NbMnFe4 (space group P-6m2)
functional: SevenNet-l3i5 (machine-learned potential)
bulk modulus B: 127 GPa

CoAuIn4 (space group R-3m), +1.2% biaxial strain in the (10-10) plane
functional: DFT-PBE
perpendicular strain ε⊥ along the (10-10) normal: -1.127 %

vanadium(IV) sulfide, 2D form, with the lattice vectors of VSe2
functional: DFT-PBE
EA: 5.63 eV

magnesium zinc telluride MgZnTe2 (space group No. 115), (110) plane strained biaxially by +2.4%
functional: PET-OMAD-S (machine-learned potential)
cell volume per atom: 31.1 Å3/atom